Computed values

Compound, Space group, Method, ion-clamped dielectric constant (r²SCAN), observed
NbLuYb2O6, "P21/c, monoclinic", DFT (r2SCAN), 12.87, -
Bi5La3O8I4Cl4, "Pmm2, orthorhombic", DFT (r2SCAN), 5.51, -
MgAl2C2, P63mc, DFT (r2SCAN), 7.31, -
Nb3AlO6, "P6322, hexagonal", DFT (r2SCAN), 8.87, -
InNbMoO7, P21/m, DFT (r2SCAN), 5.04, -
SiC, "Pnma, orthorhombic", DFT (r2SCAN), 6.57, "SiC (3C, F-43m): electronic permittivity 6.52"
HfCuKSe3, "P21/m, monoclinic", DFT (r2SCAN), 6.64, -
TlGa2(BO3)3, C2/c, DFT (r2SCAN), 3.77, -
InLa3O6, "R-3, rhombohedral", DFT (r2SCAN), 4.05, -
Cu2Li4SbAsS8, "P-4, tetragonal", DFT (r2SCAN), 6.20, -
ordered In0.25Ga0.75N, "I-42m, tetragonal", DFT (r2SCAN), 6.07, -
ordered Mg0.25Hg0.5Cd0.25Se, "I-42m, tetragonal", DFT (r2SCAN), 7.71, -
As9S7, "P1, triclinic", DFT (r2SCAN), 6.42, -
SrO3, "Aea2, orthorhombic", DFT (r2SCAN), 2.86, -
KB5C, "P4mm, tetragonal", DFT (r2SCAN), 5.74, -
Ta2La9PoO21, "P1, triclinic", DFT (r2SCAN), 4.52, -